DFT results

formula & case & theory & remark & result \\
\hline
Co(0001) surface, no adsorbates or surface termination groups & reaction MoO2Cl2 → MoOCl2* + O* (dissociative adsorption), 0.84 nm² supercell & rev-vdW-DF2//r²SCAN+rVV10 & r2SCAN+rVV10 missed its lab check on barriers; other bonds change too & activation barrier (from an intermediate) 0.74 eV; transition-state energy (relative to the separated reactants) -1.60 eV; reverse barrier (from an intermediate) 0.26 eV \\
non-crystalline In–Ga–Zn oxide with [In]:[Ga]:[Zn] = 1:1:4 & O atom (bonded to 2 Ga and 1 Zn; 3.82 Å from the defect) (the higher in coupling of 2 such) at interstitial H (charge +1; as a hydroxyl; nearest metals Zn at 2.3 Å, Zn at 2.5 Å, Zn at 2.5 Å, In at 2.6 Å and Ga at 2.7 Å) & HSE06 on r²SCAN geometries & such values missed their lab check; a learned potential made the glass & quadrupole coupling C_Q of ¹⁷O 5.12 MHz \\